First-principles data

kesterite Cu2ZnSiSe4 by PBEsol -> magnetization M 0.00 μ_B/atom